crystal  space group  case  functional  remark  result
titanium(II) bromide  -  nanosheet, uniaxial ε = +1.2% along the shortest lattice translation  GGA-PBEsol  -  ionization potential (IP) 4.31 eV
Sc3In2Al3N8  Cm  Cm order with 67% unlike pairs  GGA-PBE  doubtful: it includes the strain energy of another functional's geometry  energy difference ΔE with respect to the C2/m arrangement having 33% dissimilar-atom pairs 39.69 meV per atom
Sn2SiGe3  Cm  -  GFN1-xTB (tight binding)  -  V/N 26.3 Å³ per atom
tetragonal IrNi intermetallic  #123  lattice fixed to that of CoNi  DFT-LDA  doubtful  mean density of states in a window of roughly ±0.2 eV centred on EF 1.006 states/eV per atom; avg. Fermi velocity vF 4.408 10⁵ m/s